Calculated properties

intermetallic Ni2CuSn (P4/mmm, no. 123), V_Ni^{×} defect, supercell of 32 atoms | LDA | density of states N(E) averaged over approximately EF ± 0.4 eV: 0.541 states/eV per atom